Crystal  Space group  System  Theory  Remark  Surface energy [J/m²]
tetragonal K₂MgH₄  I4/mmm, #139  (001) surface, t_film = 20.1 Å  DFT (LDA)  doubtful: it includes the strain energy of another functional's geometry  0.19